the study of a defect (r2SCAN, along one configuration coordinate) gives Na on Sr's site in Sr3SnTe4 in Cmmm a room-temperature linewidth of the acceptor emission band of 0.31 eV and a total Huang-Rhys (HR) factor of the defect centre of 23.5. r2SCAN+rVV10 predicts that zinc on the indium site in monoclinic InTeI in P2_1/c has a room-temperature linewidth of the acceptor emission band of 0.54 eV and a total Huang-Rhys (HR) factor of the defect centre of 103.4. the study of a defect (r2SCAN+rVV10, along one configuration coordinate) predicts that Cd on In's site in SrIn2S4 in I422 has a room-temperature linewidth of the acceptor emission band of 0.43 eV and a total Huang-Rhys (HR) factor of the defect centre of 31.8. r²SCAN predicts that phosphorus on the sulfur site in tetragonal K2PdSi5S12 in P4/nbm has a room-temperature linewidth of the acceptor emission band of 0.32 eV. the study of a defect (r2SCAN+rVV10, along one configuration coordinate) gives Ge on As's site in Al5As3S3 in Pmc21 a room-temperature linewidth of the acceptor emission band of 0.31 eV and a total Huang-Rhys (HR) factor of the defect centre of 7.1. the study of a defect (r2SCAN+rVV10, along one configuration coordinate) gives P on S's site in (CH4)(S8) in P4/n a room-temperature linewidth of the acceptor emission band of 0.20 eV and a total Huang-Rhys (HR) factor of the defect centre of 3.2. the study of a defect (r2SCAN, along one configuration coordinate) predicts that arsenic on the selenium site in orthorhombic strontium selenogallate in Fddd has a room-temperature linewidth of the acceptor emission band of 0.40 eV and a total Huang-Rhys (HR) factor of the defect centre of 30.3. r2SCAN+rVV10 predicts that phosphorus on the sulfur site in tetragonal AgCuGaAlS4 in I-4 has a room-temperature linewidth of the acceptor emission band of 0.21 eV.